First-principles data

[PBEsol] SrPt4ZnSb (space group P-1), neutral Pt interstitial, 42-atom cell: average DOS within approximately ±0.4 eV of the Fermi level = 0.322 states/eV per atom
[HSE12] HgIn6Te4 (space group P-1, no. 2), (110) surface, 8.1 Å film (remark: doubtful: this k-mesh is coarse for a metal): E_vac − E_VBM = 4.84 eV
[SevenNet-l3i5 (machine-learned potential)] ordered TiTe1.5Se1.5 (space group Pm, no. 6) (remark: doubtful: it includes the strain energy of another functional's geometry): formation energy from the elements = -0.67 eV atom⁻¹
[HSE06] PtLa (space group Fm-3m, no. 225), (110) surface, 12.6 Å film: work function = 3.13 eV
[N12] NbRh, (101) film, about 11 Å thick, with V for the outermost Nb: total magnetic moment per atom = 0.21 μ_B/atom
[HSE06] BiSn2SbSe5 (space group Cm, no. 8), Va_Se^{0} center (site 4 of 5), 36-atom cell, from the pure elements (remark: doubtful: it includes the strain energy of another functional's geometry): E_f = 1.77 eV
[SevenNet-l3i5+D3(BJ) (machine-learned potential)] Al2GaInP4 (space group P2221, no. 17), Se_P center (next to 4 Al), 1 in 16: substitution energy = -0.54 eV
[HSE06] Ta4SrO11 (space group P6322, no. 182), S_O center (site 2 of 3), 1 in 22: substitution energy = 4.06 eV
[SOGGA11] SnTi2 (space group P63/mmc, no. 194), Be_Sn center, 1 in 12 (remark: doubtful: the average over energy may be far from the value at the Fermi level itself, and can even change the other way): average DOS within approximately ±0.4 eV of the Fermi level = 0.995 states/eV per atom
[r2SCAN] Ta4Ti4C7N (space group I-42m, no. 121), middle pair (remark: doubtful): pair interaction energy (negative = attractive) = 0.156 eV
[PBEsol] AgPdCa4 (space group P4/mcc, no. 124), Pt_Pd center, 1 in 4: substitution energy = -0.59 eV
[PBEsol] CuMgAs (space group P63mc, no. 186), (10-10) surface, 7.1 Å film: specific surface energy = 1.16 J m⁻²
[r²SCAN+SOC] Pt3Si (space group C2/m, no. 12), (110) surface, 13.6 Å film: average DOS within approximately ±0.2 eV of the Fermi level = 0.467 states/eV per atom
[r2SCAN] Ga5InSb6 (space group P3m1, no. 156), Va_Ga^{0} center (site 5 of 5), 36-atom cell: avg. 1NN radial relaxation around the defect (+ outward, − inward) = -0.268 angstrom, largest atomic shift in the host crystal = 0.287 angstrom
[LDA] PtIr5W2 (space group Amm2, no. 38), Va_W^{0} center (site 2 of 2), 32-atom cell, from the pure elements (remark: doubtful: it includes the strain energy of another functional's geometry): E_f = 2.51 eV
[r²SCAN+SOC] Heusler ZrNi2Ga (space group Fm-3m), (110) surface, 6.4 Å film: work function = 3.86 eV
[PBEsol] UAl4 (space group Imma) (remark: not the ground state): total magnetic moment per atom = 0.43 μ_B/atom
[PBEsol] AuKCl2 (space group C2/m, no. 12), (100) surface, 16.3 Å film: electron affinity (EA) = 2.81 eV
[mBEEF] AgPt2Se4 (space group P2/m, no. 10), Br_Se center (next to 1 Ag and 3 Pt), 1 in 16 (remark: doubtful: it includes the strain energy of another functional's geometry): substitution energy = 1.06 eV
[HSE06] Au3Pt (space group I4/mmm, no. 139), (100) surface, 4.1 Å film: work function = 5.47 eV
[HSE06] BaO4 (space group C2/c), (100) surface, 4.9 Å film: calculated minimum direct band gap = 1.008 eV
[vdW-DF-C09] LaScPt2Ge2 (space group P-3m1), (10-10) surface, 11.3 Å film: calculated electronic band gap = 0.00 eV
[r2SCAN] Ga3Pt4HfCa2 (space group P-4m2, no. 115): average DOS within approximately ±0.4 eV of the Fermi level = 0.488 states/eV per atom
[r2SCAN] Ta5Mo2 (space group C2/m), (001) surface, 14.3 Å film: average DOS within approximately ±0.2 eV of the Fermi level = 0.798 states/eV per atom